- the transition state of the gas-phase oxidative addition Rh(hfac)(CO)2 + H2O → RhH(hfac)(OH)(CO)2, singlet path; hfac: hexafluoroacetylacetonate: ωB97X-D3(BJ) interatomic distance R(O-H) of the cleaving bond 1.49 angstrom, Mayer bond order of the breaking O–H bond 0.31, r(Rh–O) for the bond being formed 2.02 angstrom, Mayer's bond order for the nascent rhodium-oxygen bond 0.65, r(Rh–H) for the bond being formed 1.57 angstrom, Mayer's bond order for the nascent rhodium-hydrogen bond 0.67
- amorphous Ga-Zn-O with Ga:Zn = 1:1, Ga atom (bonded to 4 O; 2.68 Å from the defect) at an O vacancy holding one H (charge +1; as H on metal; the missing O was bonded to 2 Ga and 1 Zn; nearest metals Ga at 1.8 Å, Ga at 2.7 Å, Zn at 3.0 Å, Zn at 3.5 Å and Ga at 3.6 Å): LAK on r2SCAN geometries (remark: such values missed their lab check; a learned potential made the glass) C_Q (e²qQ/h) of ⁷¹Ga 33.2 MHz
- Ni₂Al₃ (P3̄m1, trigonal), interstitial He diffusion, direction of maximum diffusivity, which lies in the (001) plane: r2SCAN+rVV10 + harmonic transition-state theory on rescaled r2SCAN geometries and vibrations (remark: not checked against measurements) log10 diffusivity (m²/s, T = 100 °C) -37.9, log10 diffusivity (m²/s, T = 400 °C) -23.2, log10 diffusivity (m²/s, T = 800 °C) -16.4, diffusion Ea (local Arrhenius slope, 400 °C) 2.44 eV, base-10 logarithm of the Arrhenius prefactor for diffusion in m²/s at 400 °C -5.0
- hydroxylated monoclinic HfO2(-111), with 2.3 terminal OH and 2.3 bridging OH per nm², band of the antisymmetric C-H stretch of CH3 bonded to C (2 modes per cell) at the reacting site after the step O-H* + Si(nPr)Cl3 → O-Si(nPr)Cl2* + HCl, 1.3 nm² cell: GGA-PBEsol (remark: such values missed their lab check in r2SCAN+rVV10; the product may have lower forms) ω_harm (intensity-weighted mean) 3020 cm-1
- near-interface V_O, SiO₂ on the polar faces of GaN, 6.1 Å into the amorphous SiO2 from interface 1, the Ga face, (0001), of GaN against SiO2, total charge 0, reaction: Si-Si + a free H atom → Si• + H-Si, or a bridge of H: r2SCAN+rVV10 (remark: one path at one site in one model; the start was held apart, and is no minimum; not checked against measurements) initial-state energy vs. neutral site plus a gas-phase H atom -0.17 eV
- the gas-phase protolysis SiH2I2 + (CH3)2NNH2 → SiHI2NHN(CH3)2 + H2: transition-state theory with Eckart tunneling on CCSD(T)//ωB97X-D3(BJ) (remark: the same calculation in ωB97M-V missed its lab check on rates; its basis overbinds saddles with such heavy atoms, so the barrier is probably too low) log10 k_HPL at 100 °C (k in cm³/molecule/s) -34.7, log10 k_HPL at 200 °C (k in cm³/molecule/s) -30.9, log10 k_HPL at 300 °C (k in cm³/molecule/s) -28.3, log10 k_HPL at 400 °C (k in cm³/molecule/s) -26.4
- Al at the Σ7 (321)[-111] symmetric tilt grain boundary in fcc Ir, one solute atom per 0.83 nm²: GGA-PBEsol (remark: the same calculation in r2SCAN missed its lab check) segregation energy at the most stable site, relative to a substitutional site in bulk Ir (negative = favorable segregation) -0.18 eV
- amorphous Si:H at 10 at.% H concentration (cell composition H₁₂Si₁₀₈), reaction Si-H + NH3 → Si-NH2 + H2 of one molecule with one Si-H bond, selected Si–H bond, r = 1.5 Å, low TS energy, Si (attacked) 1.50 Å from H and 2.32, 2.36, 2.37 Å from its Si neighbours, H (leaving) bound to 1 Si: PBE0-D3(BJ) on r2SCAN+rVV10 geometries (remark: barely checked against measurements; a learned potential made the glass; some cells of the glass have a lower form; probably about 0.2 eV too low, to judge by coupled cluster on molecules; the highest of 2 saddles) barrier height ΔE‡ relative to the infinitely separated molecule and glass 0.54 eV
- a free-standing (011) film of 8 cation layers cut from polar orthorhombic (Pca21) Hf0.5Zr0.5O2, polar axis c, Hf and Zr in alternate planes, at -3% biaxial strain, bare: HSE06 on r2SCAN+rVV10 geometries (remark: not checked against measurements) energy of the corresponding bulk at the same strain with respect to unstrained monoclinic (P21/c) bulk 141.5 meV per cation
- amorphous Ga-Zn oxide (Ga:Zn = 1:5), O atom (of a hydroxyl; neighbours Zn at 2.00 Å (which has 4 O), Zn at 2.11 Å (4 O), Zn at 2.14 Å (4 O); H at 0.972 Å; 0.97 Å from the defect) at interstitial H (charge +1; as a hydroxyl; nearest metals Zn at 2.4 Å, Zn at 2.5 Å, Zn at 2.5 Å, Zn at 2.6 Å and Zn at 2.6 Å): r2SCAN with a full core hole (remark: such values missed their lab check; a learned potential made the glass) ΔE_onset (O K-edge XAS, relative to the same atom without the defect) 1.45 eV, defect-induced shift of the same atom's O K-edge absorption centroid 0.77 eV
- clean Co(0001), W atom (in F5W; bonded to 5 F, and to Co of the surface) of the adsorbed product of the step WF6 → WF5* + F*, θ = 1.19 nm⁻²: RPBE ΔSCF on r2SCAN+rVV10 geometries (remark: not checked against measurements; the product may have lower forms; about the mean of a spin-split line; less sure for a transition metal in a compound) XPS chemical shift of W 4f7/2 vs. W bonded to 6 F in WF₆(g) (adsorbate-free surface work function added) -6.75 eV
- gold (Au) (Fm3̄m, cubic), neutral single vacancy (V_Au): RPBE on r2SCAN geometries (remark: not checked against measurements) formation energy E_f 0.29 eV
- β-Si₃N₄(0001) with NH₂ and NH coverages of 6.0 and 6.0 nm⁻², band of the skeletal bend at CH bonded to two C and Ru (mixed with the antisymmetric Ru-C stretch of CH bonded to two C and Ru; the lower in wavenumber of 2 such; 2 modes per cell) at the reacting site after the step N-H* + RuCp2 → N-Ru(C5H5)* + CpH, computational cell 1.5 nm² in area: GGA-PBEsol (remark: not checked against measurements; the product may have lower forms; rough, from few k-points) per-cell infrared absorption intensity summed over x and y in the surface plane 9.9 km/mol
- AlI₃ adsorbed on Al-terminated γ-TiAl(110) precovered with 6.6 I per nm², slab area 1.37 × 10⁻¹⁴ cm² per cell: optB88-vdW//rev-vdW-DF2 (remark: the same calculation in rev-vdW-DF2 missed its lab check on clean surfaces; the surface itself rearranges; the layer rearranges into a higher form than its reference, and a lower one may exist; an adsorbed state may be short-lived; may include a further rebuilding of the surface) adsorption energy, with more negative values meaning stronger binding 1.14 eV
- Ru(acac)2(CO)₂* → Ru(CH₃C(O)CHC(CH₂)O)(acac)(CO)₂* + H* (acac = acetylacetonate) on Ru(0001) with a preadsorbed CO layer of 5.7 per nm², 1.59 nm² cell, acac: acetylacetonate: harmonic transition-state theory on rev-vdW-DF2 (remark: this method missed its lab check on clean surfaces' barriers; any barrier to entering the layer is left out; may be too fast, as any rise to the separated fragments isn't counted) log10(reaction probability per collision from the gas) at 300 °C, site blocking by the layer ignored 0.0
- non-crystalline In–Ga–Zn oxide with [In]:[Ga]:[Zn] = 1:2:1, O atom (neighbours Ga at 1.84 Å (which has 4 O), Zn at 2.01 Å (4 O), In at 2.11 Å (6 O), In at 2.59 Å (7 O)), non-defective cell, melt-quench realization 7, spectrum broadened by 1 eV, photon energies calibrated using the experimental ZnO peak: r2SCAN with a full core hole (remark: such values missed their lab check; a learned potential made the glass) photon energy at which the O K-edge absorption cross section first reaches 0.25 Mb 532.35 eV, absorption-weighted mean photon energy ⟨E⟩ at the O K edge from 528 to 548 eV 538.46 eV, E_peak (O K-edge XAS, peak 1 of 2) 534.1 eV, position of the 2nd of 2 oxygen K-edge absorption peaks 537.8 eV
- rhodium aluminide (RhAl) (Pm3̄m, cubic), interstitial I (Iᵢ), P_HI = P_H₂ = 1 bar, solid solution only, compounds not considered: r²SCAN (remark: not checked against measurements; the small cell strains the interstitial, raising its energy) log10 of the equilibrium concentration of dissolved I in atoms per host atom at 100 °C -175.9, log10 of the equilibrium concentration of dissolved I in atoms per host atom at 400 °C -99.8, log10 of the equilibrium concentration of dissolved I in atoms per host atom at 800 °C -64.4
- the third transition state in the aqueous cleavage of the Si-Si bond of Si(SiH3)(OH)2-SiH3 (a cluster model of silicon) by F⁻, 4 further explicit waters, etchant at 1 mol/L, associative path; at this point: H transfer: ωB97M-V/SMD//B3LYP-D4 q_IAO(central Si) 1.59 e, intrinsic atomic orbital (IAO) charge of the departing silicon -0.07 e
- Si substituting for Mo at the coincidence interface of tetragonal MoSi2(110) with Si-terminated 3C-SiC(111), substituting on the most open Mo site, one antisite atom per 0.71 nm², matched at 4:9 surface cells, rotated by 0.1°, SiC strained by -2% and -2.3%: r²SCAN (remark: not checked against measurements; an idealized interface, with no sites tried inside the SiC) energy change on moving the solute from a substitutional site in bulk MoSi₂ to the segregation site -3.36 eV
- the aqueous cleavage of the Si-Ge bond of Si(GeH3)2(OH)-GeH3 (a cluster model of SiGe) by water (helped by NH3), 3 further explicit waters, etchant at 1 mol/L, an alternative to the lowest path found, associative path: ωB97M-V/SMD//B3LYP-D4 (remark: this method missed its lab check; ωB97M-V's barriers for Ge and SiGe are far above those from measured etch rates) Gibbs free energy barrier at 25 °C (largest rise from the reactants or any preceding minimum) 57.8 kJ/mol
- glassy Hf₂Si₂O₅N₂, reaction Si-O + NH3 → Si-NH2 + H-O of one molecule with one Si-O bond, Si–O scission at a site chosen as representative, 1.59 Å bond, target Si bound to 4 O, leaving-group O shared by 1 Si and 1 Hf with a bridging angle of 129°: PBE0-D3(BJ) on r2SCAN+rVV10 geometries (remark: the same calculation in r2SCAN+rVV10 missed its lab check on reaction energies; a learned potential made the glass; other bonds change too; the search is unsure in glasses with a metal) reaction energy ΔE referenced to the isolated molecule and the bare glass, negative if favorable 0.50 eV
- α-cristobalite SiO₂(101) surface with 2.4 OSi(CH3)3 and 2.4 OH groups per nm², O atom (in a molecule with no bond to the surface; bonded to H and C; donating an H bond to O) of intact adsorbed 2,2,6,6-tetramethyl-3,5-heptanedione (enol), θ = 0.61 nm⁻²: HSE06 ΔSCF on r2SCAN+rVV10 geometries (remark: its lab check passed, but had no case like this; one of several forms of this termination) O 1s core-level binding energy (CLBE, from the surface's pre-adsorption vacuum level, aligned to one measured peak) 538.28 eV, O 1s binding energy shift relative to the substrate peak 1.05 eV
- vapor-phase oxidative addition (OA) step Pt(CH₃)₂(CO)₂ + H₂O → PtH(CH₃)₂(OH)(CO)₂: PBE0-D3(BJ)//ωB97X-D3(BJ) (remark: the same calculation in ωB97M-V missed its lab check on activation energies) ΔH‡(298 K) relative to separated reactants on the singlet surface 277.9 kJ/mol
- amorphous In-Ga-O with In:Ga = 2:1, O atom (bonded to 3 In and 1 Ga; 3.24 Å from the defect) at an O vacancy (charge 0; the missing O was bonded to 2 In and 1 Ga; nearest metals Ga at 1.6 Å, In at 2.0 Å, In at 2.6 Å, In at 3.1 Å and In at 3.4 Å): r²SCAN (remark: not checked against measurements; a learned potential made the glass; with the core hole its sign may differ) initial-state oxygen 1s core-electron binding energy minus its mean value in the film without defects 0.24 eV, initial-state O 1s core-level binding energy shift relative to the same atom in the defect-free structure -0.06 eV